interstitial O near the interface of amorphous HfO2 on amorphous InGa3Zn2O8, 0.4 Å into the amorphous InGa3Zn2O8 from interface 2, bonded to 1 Ga + 1 Hf + 1 O at charge 0, bonded to 1 Ga + 2 Hf + 1 Zn at charge -2 by r2SCAN (remark: one site in one model; shallow levels aren't counted) → stable charge with the Fermi level at the VBM of amorphous InGa3Zn2O8 0.00 e, stable charge with the Fermi level at the CBM of amorphous InGa3Zn2O8 -2 e
substitutional In on an Al site near the amorphous Al₂O₃/amorphous InGa₃Zn₂O₈ interface, 0.0 Å from interface 2 in a-InGa₃Zn₂O₈, coordinated by 4 O by r2SCAN (remark: one site in one model; shallow levels aren't counted) → stable charge with the Fermi level at the VBM of amorphous InGa3Zn2O8 1 e, stable charge with the Fermi level at the CBM of amorphous InGa3Zn2O8 0.00 e